r2SCAN meta-GGA predicts that a (100) slab of In₁₁Sr₃ (space group Immm) (In11Sr3 termination above In11Sr3) has an outer atoms move out from slab middle (Sr) of -0.06 Å.
r2SCAN meta-GGA predicts that a (101̄) slab of B₅LaO₁₀Zn (space group P2₁/c) (O termination above B (out of BO₂), 2 O (out of BO₂) and O) has an outer atoms move out from slab middle (O) of -0.20 Å.
r2SCAN meta-GGA gives a (001) slab of AlCa₃N₃ (space group P2₁/c) (Ca termination above N) an outer atoms move out from slab middle (Ca) of 0.09 Å.
r2SCAN meta-GGA gives a (110) slab of perovskite-type BRh₃Sm (a half layer of Rh termination above SmRhB) an outer atoms move out from slab middle (Rh) of -0.21 Å.
r2SCAN meta-GGA gives a (100) slab of In₂ZnZr₃ (space group P4/mmm) (a half layer of ZnIn₂ termination above 3 Zr) an outer atoms move out from slab middle (Zn) of -0.05 Å and an outer atoms move out from slab middle (In) of -0.08 Å.
r2SCAN meta-GGA predicts that the (001) surface of ZrTiBi (space group I4/mmm) (ending in Zr over Bi) has an outer atoms move out from slab middle (Zr) of -0.55 Å.
r2SCAN meta-GGA predicts that a (010) slab of RhRuS₄ (space group P2₁/c) (2 S termination above RhRu) has an outer atoms move out from slab middle (S) of -0.02 Å.
r2SCAN meta-GGA gives a (101) slab of Au₂Ti (space group I4/mmm) (a half layer of Ti termination above Au) an outer atoms move out from slab middle (Ti) of -0.45 Å.
r2SCAN meta-GGA predicts that a (001) slab of Cr₅Se₈ (space group C2/m) (a half layer of Se termination above Cr) has an outer atoms move out from slab middle (Se) of 0.07 Å.
r2SCAN meta-GGA predicts that a (110) slab of B₄Ir₄La (space group P4₂/n) (a half layer of La termination above B) has an outer atoms move out from slab middle (La) of -0.21 Å.
r2SCAN meta-GGA gives a (101) slab of Lu₂O₇Si₂ (space group P4₃2₁2) (O termination above O) an outer atoms move out from slab middle (O) of -0.08 Å.
r2SCAN+U gives the (001) surface of FeTaO4 (space group P2/c) (ending in 2 O over FeTa) an outer atoms move out from slab middle (O) of -0.06 Å.
r2SCAN meta-GGA gives the (001) surface of GeSiS4 (space group I-4) (ending in half a plane of Ge over 2 S) an outer atoms move out from slab middle (Ge) of -0.80 Å.
r2SCAN+rVV10 gives the (20-1) surface of Bi2S3 (space group C2/m) (ending in S over S and 2 Bi) an outer atoms move out from slab middle (S) of 0.09 Å.
r2SCAN meta-GGA gives a (101̄4) slab of B₂InO₆Y (space group R3̄) (O termination above O and YInB₂O₂) an outer atoms move out from slab middle (O) of -0.14 Å.
r2SCAN+rVV10 predicts that a (001) slab of Ag₂BaTe₂ (space group Pnma) (BaTe termination above Ag) has an outer atoms move out from slab middle (Te) of 0.04 Å and an outer atoms move out from slab middle (Ba) of -0.36 Å.
r2SCAN meta-GGA gives a (101̄4) slab of F₆LiTa (space group R3̄) (a half layer of F termination above a half layer of F and LiTaF₂) an outer atoms move out from slab middle (F) of 0.11 Å.
r2SCAN+rVV10 predicts that the (10-17) surface of YI3 (space group R-3) (ending in I over I and Y) has an outer atoms move out from slab middle (I) of -0.06 Å.
r2SCAN meta-GGA predicts that a (111) slab of F₂INaO₂ (space group Cmcm) (a half layer of NaF₂ termination above O) has an outer atoms move out from slab middle (Na) of -0.70 Å.
r2SCAN meta-GGA gives a (100) slab of B20 NiSi (space group P2₁3) (NiSi termination above NiSi) an outer atoms move out from slab middle (Si) of 0.02 Å and an outer atoms move out from slab middle (Ni) of -0.23 Å.
r2SCAN meta-GGA predicts that a (110) slab of Ca₂O₄Pt (space group Pbam) (Ca termination above O) has an outer atoms move out from slab middle (Ca) of -0.28 Å.
r2SCAN meta-GGA predicts that the (010) surface of Y2Ir5B4 (space group Fmmm) (ending in half a plane of Y2Ir over 2 B) has an outer atoms move out from slab middle (Y) of -0.16 Å and an outer atoms move out from slab middle (Ir) of 0.00 Å.
r2SCAN meta-GGA predicts that a (100) slab of MgS₃Zn₂ (space group Imm2) (MgS3Zn2 termination above MgS3Zn2) has an outer atoms move out from slab middle (Mg) of -0.29 Å, an outer atoms move out from slab middle (S) of 0.11 Å and an outer atoms move out from slab middle (Zn) of -0.46 Å.
r2SCAN meta-GGA predicts that the (10-10) surface of Zr6TiBi2 (space group P-62m) (ending in Zr over Bi) has an outer atoms move out from slab middle (Zr) of -0.32 Å.
r2SCAN meta-GGA predicts that the (021) surface of EuNi5As3 (space group Cmcm) (ending in half a plane of Ni over Eu) has an outer atoms move out from slab middle (Ni) of -0.28 Å.
r2SCAN meta-GGA gives a (001) slab of BFe (space group I4₁/amd) (Fe termination above B) an outer atoms move out from slab middle (Fe) of -0.18 Å.
r2SCAN meta-GGA predicts that a (112̄1) slab of Co₃ScSi₂ (space group P6/mmm) (a half layer of Co termination above ScCo₂Si₂) has an outer atoms move out from slab middle (Co) of -0.49 Å.
r2SCAN+rVV10 predicts that a (110) slab of CdHg₂SSe₂ (space group Cmc2₁) (HgCdSeS termination above Hg₂Se₂) has an outer atoms move out from slab middle (Se) of 0.12 Å, an outer atoms move out from slab middle (Hg) of -0.18 Å, an outer atoms move out from slab middle (S) of 0.07 Å and an outer atoms move out from slab middle (Cd) of -0.68 Å.
r2SCAN meta-GGA predicts that a (211) slab of BMg₃N₃ (space group P4/mmm) (a half layer of Mg termination above Mg and N) has an outer atoms move out from slab middle (Mg) of -0.19 Å.
r2SCAN+U predicts that a (100) slab of Ni₅O₈ (space group C2/m) (Ni termination above 4 O) has an outer atoms move out from slab middle (Ni) of -0.41 Å.
r2SCAN meta-GGA predicts that a (101) slab of Al₃GaO₆ (space group P1̄) (GaAl termination above 2 O) has an outer atoms move out from slab middle (Ga) of -0.56 Å and an outer atoms move out from slab middle (Al) of -0.66 Å.
r2SCAN meta-GGA predicts that a (101̄0) slab of hcp Cd (Cd termination above Cd) has an outer atoms move out from slab middle (Cd) of 0.02 Å.